DFT results

Task: estimate the PET-OMAD-S (machine-learned potential) result for a nanosheet of Zr8S12TeSe3.
Answer: mixing energy relative to isostructural Zr2S3Se and Zr2S3Te sheets 0.562 meV atom⁻¹